| compound | symmetry | case | theory | density of states within about 0.4 eV of the Fermi energy [states/eV per atom] |
|---|---|---|---|---|
| Hg2Sb2Te5 | P3m1 | P3m1 order with 43% unlike pairs | PBE+D3(BJ) | 0.436 |